Calculated properties

RPBE ΔSCF on r2SCAN+rVV10 geometries predicts that a surface Ta atom (bonded to 4 N, and to N of the adsorbate; 0.5 Å below the adsorbate-free surface's top heavy atom) beside intact adsorbed HfCp(NMe2)3 on distorted, bare (100) slab of cubic TaN (adsorbed at an areal density of 0.65/nm²) (remark: its lab check passed, but had no case like this; the thin slab distorts; the surface is metastable, as it has a lower form; the slab is probably too thin, so it may be 0.4 eV off; its calibration, in a metal, may not carry over; a bond of the surface opens) has a Ta 4f7/2 core-level binding energy relative to EF (calibrated against one experimental peak) of 23.27 eV.